Simulation summary

r2SCAN ΔSCF on r2SCAN+rVV10 geometries predicts that a surface Co atom (bonded to 9 Co, and to Cl and Mo of the adsorbate; 0.1 Å above the adsorbate-free surface's top heavy atom; one of 4 alike) beside intact adsorbed MoCl5 on bare Co(0001) (coverage 1.19 per nm²) (remark: its lab check passed, but had no case like this; at best metastable, as a reacted form is lower; about the mean of a spin-split line) has a core-level Co 2p3/2 binding-energy shift (relative to the substrate's own line) of -0.20 eV, an initial-state part of the Co 2p3/2 shift (relative to the substrate's own line) of -0.14 eV and a final-state (screening) part of the Co 2p3/2 shift (relative to the substrate's own line) of -0.06 eV.

r2SCAN ΔSCF on r2SCAN+rVV10 geometries gives a surface Co atom (bonded to 7 Si, and to Cl of the adsorbate; 0.5 Å below the adsorbate-free surface's top heavy atom) beside reacted SiMe2Cl2 (split into C2H6ClSi (on Co) and Cl (on Co and Si)) on CoSi2(111) (bare, Si-Co-Si termination) (at a coverage of 0.91/nm²) (remark: its lab check passed, but had no case like this; other products may be lower) a core-level Co 2p3/2 binding-energy shift (relative to the substrate's own line) of -0.27 eV, an initial-state part of the Co 2p3/2 shift (relative to the substrate's own line) of -0.08 eV and a final-state (screening) part of the Co 2p3/2 shift (relative to the substrate's own line) of -0.19 eV.